Computed values

| Compound | Space group | Case | Functional | Remark | Result |
|---|---|---|---|---|---|
| YPt2Sn | P63/mmc | (10-10)-oriented surface, top layer YPt2, then YPt2 and, on the other side, top layer 2 Sn, then YPt2 | DFT-r2SCAN | - | mean surface energy 1.43 J/m²; mean tensile surface stress averaged over directions 1.4 N/m |
| CuCdAlTe3 | Cm | (010)-oriented surface, top layer CuCdAlTe3, then CuCdAlTe3, from the bulk band edges | r²SCAN+rVV10 | - | ionization potential 4.79 eV |
| chalcopyrite cadmium germanium arsenide | - | small electron polaron | r²SCAN+rVV10 | no self-trapped carrier was found | trapping energy 0.00 eV |
| InAlSb2 | P-4m2 | (112)-oriented surface, top layer InAlSb2, then InAlSb2 | r²SCAN+rVV10 | - | surface energy 0.64 J/m² |
| C40 tantalum disilicide | - | isolated In impurity | DFT-r2SCAN | it replaces Si; with a chemical potential of -0.22 eV for the replaced atom | heat of solution from its element 1.63 eV |
| Cu5Sn2S7 | C2 | (112)-oriented surface, top layer 5 S, then 2 S | DFT-r2SCAN | - | work function 6.18 eV |
| InGeS3 | P-31m | N_{S}, optimal growth conditions for forming the defect | r²SCAN+rVV10 with HSE06 band edges | - | formation energy with Fermi level in mid gap 2.84 eV |
| cubic Laves phase YRh2 | - | (111)-oriented surface, top layer a half-occupied layer of Rh, then Y | DFT-r2SCAN | - | outer atoms move out from slab middle (Rh) -0.07 Å |
| Ag4HgGe2S7 | Cc | La_{Hg}, optimal growth conditions for forming the defect | r²SCAN with HSE06 band edges | - | formation energy with Fermi level in mid gap 0.88 eV |
| eta2-CuAl | C2/m | isolated Bi impurity | DFT-r2SCAN | it replaces Al; with a chemical potential of -0.26 eV for the replaced atom | heat of solution from its element 1.85 eV |
| Y4MgAg2Zn | R-3m | (10-11)-oriented surface, top layer Y, then Ag, Y and Zn | DFT-r2SCAN | - | work function 3.07 eV |
| As2Se2S | C2/m | H_{i} | DFT-HSE06 | - | transition level above valence band (+1/-1) 0.97 eV; transition level below conduction band (+1/-1) 0.14 eV |
| Cd2SnGeP4 | I-4 | C_{P}, optimal growth conditions for forming the defect | r²SCAN with HSE06 band edges | - | formation energy with Fermi level in mid gap 2.55 eV |
| K2Sn(NH2)6 | R-3 | Vac_{N}, in equilibrium with the competing phases the host would decompose into | r²SCAN with HSE06 band edges | further charges may be stable | formation energy with Fermi level at valence band top (charge +1) -1.33 eV; formation energy with Fermi level at valence band top (charge -1) 5.18 eV |
| α-quartz silica | - | F_{i} | DFT-HSE06 | F_i(+1) can rearrange into a lower defect; F_i can rearrange into a lower defect | transition level above valence band (+1/0) 0.88 eV; transition level below conduction band (+1/0) 6.90 eV |
| sapphire (alumina) | - | C_{Al}-O_{i} pair | DFT-HSE06 | - | transition level above valence band (+2/+1) 1.57 eV; transition level below conduction band (+2/+1) 6.54 eV; transition level above valence band (+1/-1) 2.98 eV; transition level below conduction band (+1/-1) 5.12 eV; transition level above valence band (-1/-3) 5.44 eV; transition level below conduction band (-1/-3) 2.66 eV |
| SrMnBi2 | I4/mmm | isolated La impurity | r²SCAN+rVV10 | it replaces Sr | heat of solution at saturation -0.02 eV; change of volume -4.1 Å³ per solute atom |
| CaRh2In2 | P4/mbm | (201)-oriented surface, top layer Rh, then In | DFT-r2SCAN | - | work function 3.41 eV |
| sulvanite-type copper vanadium selenide | - | N_{Se} | DFT-HSE06 | - | transition level above valence band (0/-1) 0.46 eV; transition level below conduction band (0/-1) 1.27 eV |
| Ni2FeTe3 | P21/m | - | r²SCAN+rVV10 | - | calculated layer band gap 0.00 eV |
| ScNb0.75Ta0.25O4 | P2/c | substitutionally disordered alloy | DFT-r2SCAN | - | volume 11.6 Å³ per atom |
| Rb2Li14Pb3O14 | Immm | F_{O}, Wyckoff 8m, x = 0.29, y = 0, z = 0.25, optimal growth conditions for forming this defect | r²SCAN with HSE06 band edges | further charges may be stable | formation energy with Fermi level in mid gap 0.28 eV |
| karrooite (MgTi2O5) | Cmcm | F on O's site, site 4c at 0 0.78 0.25 | r²SCAN with HSE06 band edges | further charges may be stable | emission width at 300 K (hole capture at charge 0) 0.48 eV |
| hafnium triselenide | P21/m | (001)-oriented surface, top layer 2 Se, then Hf | r²SCAN+rVV10 | - | surface energy 0.17 J/m² |